Calculated properties

Within DFT-PBEsol, PtAl2Fe9 (No. 164) (on the lattice of Fe9Al2In) is found to have an elastic stiffness constant C13 of 81.18 GPa, an elastic stiffness constant C33 of 303.1 GPa, an elastic stiffness constant C44 of 47.51 GPa, a maximum local spin moment of 2.380 μB, a ν_VRH of 0.351 and a longitudinal sound speed in the polycrystalline material of 5.188 km s⁻¹. SrGeS2O8 (No. 166) was studied in HSE06+BSE, where its binding energy of the lowest zero-momentum exciton equals 0.837 eV, its lowest bright exciton energy equals 4.561 eV and its refractive index at 589 nm including excitonic effects equals 1.946. Within PET-OMAD-S (machine-learned potential), Sc2YLa3O6 (No. 12) (+1% uniaxial strain along [001]) is found to have an atomic volume of 20 Å^3/atom. Within DFT-r2SCAN, LiCo2SbSe4 (I-42m) (-1.5% biaxial strain in the (001) plane) is found to have a lattice strain Δd/d_0 of the (001) planes of 2.033 %. Pt2Cu7 (Immm) was studied in DFT-HSE06, where its enthalpy of formation equals -0.1 eV per atom. Within SevenNet-0 (machine-learned potential), FeCo2Ga (Fm-3m) (at 6 GPa) is found to have a longitudinal sound speed in the polycrystalline material of 5.529 km s⁻¹, a shear sound speed (polycrystalline) of 2.627 km s⁻¹ and a θ_D from the mean sound velocity of 391.8 K. Within DFT-HSE06, Cu3Pt (No. 25) (-3% uniaxial strain along [010]) is found to have a DOS within ~0.2 eV of E_F of 0.210 states/eV per atom and a ⟨v_F⟩ of 10.17 10⁵ m/s. Co3PdGeSi3 (No. 146) (at 5 GPa) was studied in DFT-r2SCAN, where its ΔV/V equals -2.303 %. Within DFT-r2SCAN, TlZr5 (No. 65) is found to have an atomic volume of 23 Å^3/atom. Cd3PbSeTe3 (No. 25) (+1% biaxial strain in the (001) plane) was studied in DFT-r2SCAN, where its E(ε) − E(0) equals 0.565 meV per atom and its ⟨σ_∥⟩ (tension positive) equals 0.283 GPa. ordered In0.75Ga0.25Se (No. 156) (-1.6% uniaxial strain along [11-20]) was studied in PBE0@PBE, where its calculated energy gap equals 1.8 eV. Fe2PdB (No. 63) was studied in DFT-PBEsol, where its density equals 9.084 g/cm³, its mean nearest-neighbor separation equals 2.143 Å, its cell parameter a equals 3.051 Å, its cell parameter along the b axis equals 8.250 Å, its c-axis length equals 6.650 Å and its Fe-site bond length averaged over the 2 nearest neighbours equals 2.099 Å.